Simulation summary

Calculations on a niobium–oxygen defect pair (Nb$_{\mathrm{Zr}}$–O$_{\mathrm{i}}$) in monoclinic ZrO$_{2}$ (space group P2$_{1}$/c) (charge 0, spin 1/2, about C1 symmetry, nucleus: Zr with 7 O at 2.06 to 2.30 Å, 3.13 Å from the atom with the most spin) with r2SCAN on HSE06 geometries (remark: this charge is never the stable one; the isotropic part lacks core polarization; in a test radical the isotropic part was over 25% off the all-electron value) yield an axial ⁹¹Zr hyperfine coupling b (A∥ = a + 2b) of 0.23 MHz.